rVV10 gives C4H12Br2CuN20 [P4nc] (on the lattice of C4H12Cl2CuN20) a net magnetic moment of 0.03 μB/atom.
HISS predicts that CaFeIrGe₂ [#119] (biaxially strained by +1.5% in the (100) plane) has a net magnetic moment of 0.68 μB/atom.
vdW-DF-C09 gives Pt3Ni [P4/mmm] (+0.8% uniaxial strain along [001]) a net magnetic moment of 0.31 μB/atom.
GGA-PBEsol predicts that BaMn₂Al₂ [#139] has a net magnetic moment of 0.00 μB/atom.
LDA (VWN) predicts that Ge₂MnSe₄ [#12] (up-up-down magnetic order) has a net magnetic moment of 0.10 μB/atom.
r2SCAN meta-GGA predicts that Ti₂Nb₃CrN₆ [#156] (lattice parameters set to Hf₂Nb₃CrN₆ values) has a net magnetic moment of 0.22 μB/atom.
GGA-PBEsol predicts that TaVSi₆C₈ [#6] ([100] axis strained uniaxially by -3%) has a net magnetic moment of 0.05 μB/atom.
HSE06 hybrid DFT gives Mn₃Fe₂Pd [#156] (remark: not the ground state) a net magnetic moment of 3.20 μB/atom.
GGA-PBEsol predicts that CrNi2Ga [Pm-3m] (remark: not the ground state) has a net magnetic moment of 0.69 μB/atom.
GGA-PBEsol predicts that ZrCo₇ [#225] has a net magnetic moment of 1.08 μB/atom.
GGA-PBEsol predicts that PbReF₆ [#148] has a net magnetic moment of 0.38 μB/atom.
HSE06 hybrid DFT gives Hf₃RhCo₄Ir₄ [#10] a net magnetic moment of 0.69 μB/atom.
DFT-LDA gives CaCoSb₂ [#129] (at 8 GPa) a net magnetic moment of 0.11 μB/atom.
HSE06 hybrid DFT predicts that CsKMoOF₅ [#44] (biaxially strained by +1% in the (010) plane) has a net magnetic moment of 0.11 μB/atom.
GGA-PBEsol predicts that vanadium monosulfide [#186] has a net magnetic moment of 1.17 μB/atom.
r2SCAN meta-GGA predicts that CoPd2 [Immm] (+1.5% biaxial strain in the (001) plane) has a net magnetic moment of 0.91 μB/atom.